Simulation summary

Within HSE06, as a correction to r²SCAN+rVV10, the (100) surface of In(SeO4)(OH) [P-1] (remark: about 0.9 eV less on a face of like energy) is found to have a HSE06 ionization potential of 10.76 eV and a hybrid-functional (HSE06) electron affinity at the most stable facet of 5.90 eV. Within HSE06, as a correction to r²SCAN, a (110)-oriented surface of orthorhombic Al2 Ba1 Ge2 N6 Sr1 [No. 26] (against: GaN) (remark: about 0.9 eV more on a face of like energy) is found to have a HSE06 ionization potential of 3.10 eV and a HSE06 electron affinity of -0.23 eV.